DFT results

We ran r2SCAN, with a whole hole on thortveitite-type indium disilicate (element: O, hole: whole) and found that its O K-edge energy at the first inflection point (full core hole) is 533.0 eV, its O K-edge first-peak energy with a full core hole is 533.6 eV, its absorption cross-section at the first O K-edge peak with a full core hole is 0.571 Mb and its O K-edge XANES main peak position with a full core hole is 537.6 eV.
When Bi<sub>4</sub>GeTe<sub>7</sub> (No. 164) is calculated with HSE06+D3, the total magnetic moment per atom is 0.00 Bohr magnetons per atom.
We ran r2SCAN+rVV10 on SrSn2O3 (P21/c) and found that its calculated E<sub>g</sub> is 2.05 eV.
When ZrNb<sub>2</sub>H<sub>6</sub> (zirconium niobium hydride) (No. 71) is calculated with r2SCAN+rVV10, the bulk modulus B is 172 GPa.
When Sb2As3Se9 (P21/c) is calculated with HSE06 hybrid DFT, the calculated smallest direct gap is 1.75 eV.
We ran r2SCAN meta-GGA on intermetallic Mn<sub>2</sub>Ir (No. 65) and found that its bulk modulus B is 166 GPa.
When Mg4TeSe2S (Pmn21) (temperature: 600, bands: hse06, carriers: holes, doping: 19) is calculated with perturbation theory (r2SCAN), the ε<sub>inf</sub> specified in the AMSET settings is 4.4.
When La2InGe2 (P4/mbm) is calculated with r2SCAN+rVV10, the shear modulus G is 37 GPa and the Young's modulus (Y) is 93 GPa.
We ran r2SCAN meta-GGA on TlNi<sub>3</sub>O<sub>6</sub> (thallium nickel oxide) (No. 12) and found that its bulk modulus B is 117 GPa.
We ran r2SCANh on CuHg<sub>2</sub>GaS<sub>4</sub> (copper mercury gallium sulfide) (No. 82) and found that its calculated E<sub>g</sub> is 0.83 eV.
When Ti<sub>6</sub>ON<sub>5</sub> (No. 12) is calculated with r2SCAN meta-GGA, the r2SCAN electron-phonon resistivity at room temperature in the lowest-resistivity direction, including any SOC correction is 31.57 μΩ·cm.
When Ag2TeI4 (I4/m) is calculated with r2SCAN+rVV10, the total magnetic moment per atom is 0.00 Bohr magnetons per atom.
When the (110) facet of AlBiSeCl<sub>4</sub> (No. 82) is calculated with r2SCAN+rVV10, the surface energy is 0.22 J m-2.
We ran G0W0@r2SCAN on intermetallic LiY<sub>4</sub>Mg<sub>3</sub> (No. 166) and found that its G0W0 quasiparticle lifetime of electrons 2 eV above the Fermi level is 3.2 fs, its electron IMFP at 2 eV (G0W0) is 1.1 nm, its electron IMFP at 5 eV (G0W0) is 0.3 nm, its G0W0 hole lifetime at 2 eV is 1.7 fs and its inelastic scattering length of holes at 2 eV in the G0W0 approximation is 0.7 nm.
When wurtzite CdTe (P63mc) is calculated with strained cells' stresses (r2SCAN+rVV10), the longitudinal modulus used as AMSET input is 60 GPa.
We ran r2SCAN+rVV10 on intermetallic PmMgIn<sub>2</sub> (No. 225) and found that its bulk modulus B is 55 GPa.